Formula & Space group & System & Functional & Remark & Result \\
\hline
initially bare Mo(110), then modified (added F: 7.2 per nm²) & - & recoil ejection of MoF from the surface, kick along the outward normal to the group MoF as a whole with ligands that it shared with its neighbours, which has 10 Mo-Mo, 1 Mo-F and 2 F-Mo bonds to the surface and whose Mo lies 1.40 Å below the highest atom, 0.84 nm² cell at 0 K, one trajectory after a recoil of 9.206 eV & r2SCAN molecular dynamics & - & kinetic energy of the MoF along the normal (at 158.82 fs) 0.77 eV; kinetic energy of the MoF along the normal (at 211.13 fs) 0.42 eV; kinetic energy of the MoF along the normal (at 279.78 fs) 0.24 eV \\
monoclinic ZrO2 & P21/c & Nb on Zr's site next to Y on Zr's site, in its lowest form at each charge & HSE06 & the supercell may bias an open shell's anisotropy; not checked against measurements & slope of the formation energy with tensile biaxial strain in the (001) plane (charge -1, Fermi level at the valence band top) -112 meV/%; slope of the formation energy with tensile strain under uniaxial stress along [100] (charge -1, Fermi level at the valence band top) -61 meV/% \\
amorphous oxide with a metal composition of In:Ga:Zn = 4:1:1 & - & O atom (bonded to 1 In, 2 Ga and 1 Zn; 3.91 Å from the defect) at an O vacancy with one H 3.2 Å away (charge -1; as H on metal; the missing O was bonded to 2 In, 1 Ga and 1 Zn; the metals nearest to the vacant site are Ga at 1.5 Å, In at 1.9 Å, In at 2.1 Å, Ga at 3.7 Å and In at 3.8 Å) & HSE06 on r2SCAN geometries & such values missed their lab check; a learned potential made the glass; it may ionize in a larger cell; metals trap two of the electrons, and in HSE06 such forms are almost never as stable as charge +1; includes a lasting rearrangement of the glass & quadrupole coupling C_Q of ¹⁷O 2.60 MHz \\
a-GaZnO (Ga:Zn = 2:1) & - & O atom (bonded to 3 Ga; 3.50 Å from the defect) at an O vacancy (charge 0; the missing O was bonded to 2 Ga and 1 Zn; nearest metals Ga at 1.4 Å, Ga at 1.6 Å, Zn at 2.4 Å, Ga at 3.1 Å and Ga at 3.3 Å) & r²SCAN & not checked against measurements; a learned potential made the glass; with the core hole its sign may differ & initial-state O 1s binding-energy shift (relative to its element's mean in the defect-free film) 0.82 eV; initial-state O 1s binding-energy shift (relative to the same atom without the defect) -0.09 eV \\
MgZn7Se8 & F-43m & Ru on Mg's site, an ordered alloy & HSE06 & - & zero phonon line (hole capture at charge -1) 1.95 eV; relaxation energy (hole capture at charge -1) 0.17 eV; emission peak if radiative (hole capture at charge -1) 1.78 eV; emission width at 300 K (hole capture at charge -1) 0.22 eV \\
cubic TiN & Fm-3m & brittle cleavage along a (100) sheet of Mo solutes occupying Ti lattice sites, 2.79 Mo per nm² or 1 per 4 primitive cells of the plane, neutral cell, cut between atomic planes 2.12 Å apart, with Ti and N outermost on both sides & r²SCAN & - & rigid separation energy (at a rigid opening of 2.2 Å) 3.368 J/m²; rigid separation energy (rigidly separated, far apart) 3.703 J/m² \\
two-step thermal ALD of Rh on Rh(111), with a [RhCl(PF3)2]2 dose followed by a (CH3)3CNH2 dose & - & doses: 10 Pa for 2 s then 100 Pa for 10 s, with 5 s purges & a mean-field microkinetic model on optB88-vdW//rev-vdW-DF2 (worse than guessing on published processes) & this model missed its lab check; no growth of Rh; that may be false, as this functional puts deposition too far uphill & net Rh growth per cycle (300 °C) 0.029 atoms/nm² \\
anatase TiO2(001) hydroxylated to 4.7 terminal OH groups/nm² & - & Ti atom (in I3Ti; bonded to 3 I, and to 2 O of the surface) of the adsorbed product of the step O-H* + TiI4 → O-TiI3* + HI, coverage 0.78 per nm² & r2SCAN ΔSCF on r2SCAN+rVV10 geometries & its lab check passed, but had no case like this; the real surface's full reconstruction is left out; its calibration, in a metal, may not carry over; the product may have lower forms; less sure for a transition metal in a compound & core-level Ti 2p3/2 binding energy (from the vacuum level of the adsorbate-free surface, calibrated to one measured line) 462.35 eV \\
aqueous-phase reaction of H3PO4, aided by H3O⁺, with the silicon nitride model compound Si(NHSiH3)(OH)2-NHSiH3 to break the Si–N bond & - & 3 further explicit waters, etchant at 1 mol/L, its parts already together, associative path & ωB97M-V/SMD//B3LYP-D4 & this method missed its lab check; ωB97M-V's Si-N barriers are far below those from measured etch rates & Gibbs energy barrier at 25 °C (largest rise from the reactants or any minimum reached first, even off the path) 26.5 kJ/mol; log10 of the Eyring rate per bond in s⁻¹ (25 °C, 1 mol/L of preassociated etchant) 8.2 \\
orthorhombic Mo2C & Pbcn & Pd_{Mo} & r²SCAN & not checked against measurements & solution energy (against bulk Pd and bulk Mo) 1.50 eV \\
orthorhombic ZrSi2 & Cmcm & C49 structure, axes c < a < b, in tension along [010], other stresses relaxed & r²SCAN & - & shortest Zr-Si distance (among the unstrained crystal's neighbours, at the highest stress) 2.83 Å; longest Zr-Si distance (among the unstrained crystal's neighbours, at the highest stress) 3.42 Å; shortest Si-Si distance (among the unstrained crystal's neighbours, at the highest stress) 2.38 Å; longest Si-Si distance (among the unstrained crystal's neighbours, at the highest stress) 2.50 Å \\
bare (0001)-oriented ruthenium surface & - & ordered monolayer of the thiol C18H38S (R-SH → RS* + ½ H2, R = octadecyl), 3.97 molecules per nm², 1 per cell & rev-vdW-DF2 & this kind of calculation missed its lab check; such changes were mostly too negative & change in work function on coating -1.54 eV \\
chlorinated monoclinic HfO2(-111) with 2.3 terminal and 6.9 bridging Cl per nm² & - & one impact of a neutral 50 eV Ar atom, incident along the normal, on a line that passes 0.48 Å from Cl 1.1 Å above the top and 1.72 Å from Hf 0.6 Å below the top, slab at 0 K, depths below the host's highest atom, negative above it & r2SCAN molecular dynamics & one trajectory, not a mean & kinetic energy of the projectile (at 39.7 fs) 5.33 eV; kinetic energy of the projectile (at 92.7 fs) 0.89 eV; kinetic energy of the projectile (at 131.1 fs) 2.58 eV; kinetic energy of the projectile (at 165.2 fs) 2.91 eV; kinetic energy of the projectile (at 201.2 fs) 3.03 eV \\
(001)Si/SiO2 structure (model no. 3) & - & Si atom (bonded to 1 H at 1.49 Å and 3 Si at 2.32 to 2.33 Å; bonded to the added H; 2.0 Å into the Si from the interface) at a Si vacancy with added H (charge -1; 3.0 Å into the Si from the interface) in a stack & HSE06 ΔSCF & atoms' shifts narrowly missed their lab check; one small model of the interface; atoms move off their sites; the frozen core made Si's shifts 12% too large in test molecules & core-level Si 2p binding-energy shift (relative to the same atom without the defect) -0.37 eV \\
β-Ga2O3 & C2/m & Fe_{Ga}–S_{O} pair, charge 0, spin 5/2, on the O site with 3 Ga at a mean 1.91 Å and the Ga site with 6 O at a mean 2.00 Å, about C1 symmetry, nucleus: Fe with 5 O at 1.94 to 2.15 Å and 1 S at 2.31 Å, part of the defect and with the most spin & DD-PBE0 on HSE06 geometries & transition-metal guests' couplings missed their lab check; the orbital term is left out, and may be large & isotropic ⁵⁷Fe hyperfine coupling a -20.4 MHz; axial ⁵⁷Fe hyperfine coupling b (A∥ = a + 2b) -0.38 MHz \\
cubic CoSi & P213 & freestanding 0.62 nm thick membrane with (110) surface orientation, made, 12 atomic layers, both faces Si-terminated and cut 0.58 Å above the next Co/Si layer, with 3.7 O atoms/nm² adsorbed in an ordered layer on the top face, 300 K, current along [1-10] & RPBE on rescaled r2SCAN geometries & not checked against measurements; functionals differ widely on its moments & ballistic conductance per width (Fermi level shifted by -0.2 eV) 1.57 G₀/nm; ballistic conductance per width (Fermi level shifted by -0.1 eV) 2.38 G₀/nm; ballistic conductance per width (Fermi level shifted by +0.1 eV) 2.76 G₀/nm; ballistic conductance per width (Fermi level shifted by +0.2 eV) 2.98 G₀/nm \\